Computed values

1. YGe2TaO8 [I-4]: B3LYP theoretical band gap 5.38 eV
2. cubic rubidium telluride: PBEsol lowest optical phonon at the zone centre (negative if imaginary) 71.76 cm⁻¹